DFT results

Si7C in P-4m2, at 5 GPa / GFN1-xTB (tight binding) / calculated band gap 0.00 eV